Calculated properties

Cs4 F10 Fe3 (Cmce)
functional: r2SCAN+U
nearest-neighbour Fe–F distance: 1.94 angstrom
nearest-neighbour Cs–F distance: 2.95 angstrom

Ga1 La1 Ni1 Zn2 (Imm2)
functional: DFT-r2SCAN
number of electrons in occupied 3d states per Zn atom: 9.9
E$_F$-referenced center of mass of the occupied Zn 3d partial DOS: -7.33 eV
number of electrons in occupied 4s states per Ga atom: 1.4
E$_F$-referenced center of mass of the occupied Ga 4s partial DOS: -6.38 eV
number of electrons in occupied 4p states per Ga atom: 2.8
E$_F$-referenced center of mass of the occupied Ga 4p partial DOS: -2.59 eV

Nb6 Ru1 Ti2 (C2/m)
functional: DFT-r2SCAN
plasma frequency ω$_p$: 4.18 eV
Fermi-surface rms average of v$_F$: 3.22 ×10⁵ m/s
interconnect figure of merit ρλ: 9.89 ×10⁻¹⁶ Ω m²
min. plasma freq.: 3.88 eV
maximum plasma frequency: 4.71 eV
resistivity scaling figure of merit ρλ for the best axis: 8.12 ×10⁻¹⁶ Ω m²

Ag5 Pd2 (C2/c)
functional: DFT-r2SCAN
density of electronic states at ε$_F$: 0.27 per eV per atom

As3 Ba1 Cu1 Si2 (Pnma)
functional: r2SCAN shifted to the HSE06 gap
computed absorption onset energy minus bandgap: 0.75 eV
lowest photon energy with direct absorption coefficient α$_{dir}$ ≥ 10 μm⁻¹: 2.51 eV
direct-transition absorption coefficient α(589 nm): 2.4 per μm
ideal solar cell efficiency for a 0.5 μm thick absorber with direct absorption only: 14.8 %

Cu1 Dy2 O14 S2 Te2 (P$\bar{1}$)
functional: DFT-r2SCAN
electron effective mass at 15° from the normal to the bc plane: 39 m0

C12H12N4NiO4 (Fddd)
functional: r2SCAN+rVV10
shear modulus: 4.6 GPa
modulus of elasticity in tension: 12.8 GPa
Poisson's ratio: 0.41
volumetric mass density: 1.70 g/cm3
B: 23.4 GPa
A^U: 11

O4 Rb6 Zn1 (P6$_3$mc)
functional: DFT-r2SCAN
average QTAIM charge of Rb: 0.77 e
average QTAIM charge of Zn: 1.13 e
average QTAIM charge of O: -1.44 e

Na3VOS3 (Cmc21)
functional: DFT-r2SCAN
shear modulus: 14.2 GPa
modulus of elasticity in tension: 36.7 GPa
Poisson's ratio: 0.30
volumetric mass density: 2.29 g/cm3
B: 30.1 GPa
A^U: 0.40

TlBi2O4Cl (P4/mmm)
functional: DFT-r2SCAN
EFG V$_{zz}$ (Tl): -4.42 ×10²¹ V/m²
η$_Q$(Tl): 0.00
EFG V$_{zz}$ (Bi): -25.3 ×10²¹ V/m²
η$_Q$(Bi): 0.00
abs(C$_Q$) for Bi: 258 MHz
highest zero-field quadrupole resonance frequency of the Bi nuclei: 43.0 MHz

ordered YSb$_{0.8}$P$_{0.2}$ (I4/mmm)
functional: DFT-HSE06
computed bandgap energy: 0.00 eV

La2 Rh1 Si1 (P2$_1$/m)
functional: DFT-r2SCAN
partial DOS of La 5d states at E$_F$ per eV and La atom: 0.96
partial DOS of La 4f states at E$_F$ per eV and La atom: 0.085
partial DOS of Rh 4d states at E$_F$ per eV and Rh atom: 0.33
partial DOS of Si 3p states at E$_F$ per eV and Si atom: 0.27